Simulation summary

InSn5 (space group F222) (+1% biaxial strain in the (001) plane) was studied in DFT-LDA, where its mean density of states in a window of roughly ±0.2 eV centred on E_F equals 0.516 states/eV per atom. Within r2SCAN meta-GGA, HfZr3O8 (space group P-4m2) (+2.4% uniaxial strain along [110], other dimensions held) (remark: doubtful) is found to have a hole effective mass (harmonic mean over directions) of 1.441 m0. Within DFT (PBE), Ga2Al3Sb5 (space group Cm) (-1.5% biaxial strain in the (001) plane) is found to have an electron effective mass m* of 0.05 m0. β-BiPd was studied in optB88-vdW, where its mean density of states in a window of roughly ±0.4 eV centred on E_F equals 0.448 states/eV per atom. Within PET-MAD-S 1.6+D3(BJ) (machine-learned potential), GaScAl2O6 (space group R3) is found to have an atomic volume of 9.5 Å3/atom. CsYHgSe3 (space group Cmcm) was studied in r2SCAN meta-GGA, where its electron effective mass m* equals 0.27 m0. Within DFT (PBEsol), SnHfS3 (space group Pnma) (-3% uniaxial strain along [010]) is found to have a strain energy E_s of 7.012 meV atom⁻¹ and a uniaxial stress σ (positive in tension) of -3.253 GPa. AgO (space group P4_2/mmc) (+0.75% biaxial strain in the (001) plane) was studied in PET-OMat-S (machine-learned potential), where its strain energy E_s equals 0.418 meV atom⁻¹ and its average in-plane normal stress (+ tensile, − compressive) equals 0.588 GPa. Within HSE06 hybrid DFT, K2TaNbO6 (space group R3m) is found to have a calculated lowest direct bandgap of 3.601 eV. Within SevenNet-l3i5 (machine-learned potential), TiMoCN (space group R3m) (remark: without LO-TO splitting) is found to have an ω_max(Γ) of 731 1/cm. L21 Rh2CuSn (+2.4% biaxial strain in the (001) plane) was studied in r2SCAN meta-GGA (remark: without LO-TO splitting), where its ω_max(Γ) equals 203 1/cm. Within HSE06 hybrid DFT, RuFeSe4 (space group P2/m) is found to have a calculated lowest direct bandgap of 2.012 eV. Within PET-MAD-S 1.6 (machine-learned potential), PbSi3C2Ge2 (space group Cmm2) is found to have a formation energy from the elements of 0.46 eV atom⁻¹. MoSiC2 (space group P63mc) (+2% biaxial strain in the (0001) plane, other dimensions held) was studied in DFT (PBE) (remark: doubtful), where its mean density of states in a window of roughly ±0.2 eV centred on E_F equals 0.344 states/eV per atom. Within GLLB-SC, 2H-CuScO2 (space group P6_3/mmc) (-1% biaxial strain in the (0001) plane) is found to have an electron effective mass m* of 0.74 m0. Fe3PtNi2 (space group C2/m) was studied in PET-OMat-S (machine-learned potential), where its formation energy from the elements equals -0.13 eV atom⁻¹. Measurements on YAl2 (Fd-3m) find a Debye temperature of 473 K (MgCu2 type, calorimetric, specific heat). Within DFT-LDA, YAl2 (space group Fd-3m) is found to have a Voigt-Reuss-Hill Poisson ratio ν_VRH of 0.193, a speed of sound (longitudinal, polycrystalline) of 6.552 km/s, an aggregate shear-wave velocity V_S of 4.040 km/s and a Debye temperature from elastic constants of 496.4 K. PbCd2F6 (space group I4/mmm) was studied in DFT (PBE), where its electron effective mass m* equals 0.46 m0. Sn3C2Ge (space group P3m1) (-2.4% biaxial strain in the (0001) plane) was studied in DFT (PBEsol), where its lattice parameter a equals 3.659 angstrom, its cell length c equals 19.68 angstrom, its density equals 6.590 g/cm^3, its average distance from each atom to its closest neighbor equals 2.257 angstrom, its shortest C–X distance (X in the first shell) equals 2.186 angstrom and its longest C–neighbour distance in the first coordination sphere equals 2.221 angstrom. AlN (space group Pa-3) was studied in MEAM (force field), where its energy relative to wurtzite equals 434.8 meV atom⁻¹. CdZnO2 (space group P3m1) (at 5 GPa) was studied in AM05+U, where its calculated E_gap equals 0.00 eV. Within PBE+D3(BJ), In4Se3S (space group P3m1) (+1.2% biaxial strain in the (0001) plane) is found to have a lattice strain perpendicular to the (0001) planes of -0.993 %. Within DFT-LDA, KFeSe2 (space group C2/c) (+1.5% biaxial strain in the (001) plane) (remark: doubtful) is found to have an electron effective mass m* of 2.45 m0. Within DFT (PBEsol), Mg2CuZnO4 (space group P4/mmm) is found to have a formation energy from the elements of -1.90 eV atom⁻¹.